* Ta3BTe3 in P63/m, element: Te: a learned potential, harmonic, on a structure that the potential relaxed and DFT didn't lowest zone-center optical phonon frequency (MLIP, imaginary shown as negative) 54 cm⁻¹, ω_max(Γ) (MLIP, no LO-TO splitting) 577 cm⁻¹, lowest phonon frequency at cell-doubling wavevectors from a machine-learning potential (negative if imaginary) 29 cm⁻¹, frequency of the most unstable phonon mode with a machine-learned interatomic potential (negative, or 0 if all modes are stable) 0 cm⁻¹, phonon ω_max (MLIP) 612 cm⁻¹, first moment of the normalised phonon DOS from a machine-learned potential 177 cm⁻¹
* Ruddlesden-Popper PbBa2O4: r²SCAN computed Kane energy parameter of the lowest vertical band-to-band transition 0.76 eV
* SnK2F6 in P31c: r²SCAN V/N 16 Å³/atom
* LaMg3NiIn in Cmcm: GGA-PBE V/N 23 Å³/atom
* Pt3PdS4 in P42/m: r2SCAN+rVV10 m_h* along the heaviest direction 10.37 mₑ, separation ΔE between the top valence band and the next lower band at the hole band edge 0.00 eV, smallest vertical gap to the next band up among states near the conduction band edge 1.22 eV, smallest energy separation to the next band among states near the valence band maximum 0.00 eV, averaged effective mass of the heavier carrier type (electron or hole) 0.90 mₑ
* In5Hf2C in R-3m: r2SCAN+rVV10, from the Fermi surface average unscreened plasma frequency 5.09 eV
* PtGeS in Pmn21: r²SCAN calculated density 9.39 g/cm3, energy above the lowest-energy combination of other phases 33 meV/atom, atomization energy per atom 4.82 eV per atom
* Pb3Sr in Pm-3m: r2SCAN, for the best-conducting or the mean polarisation first plasmon energy E_p (best-conducting or mean polarisation) 11.82 eV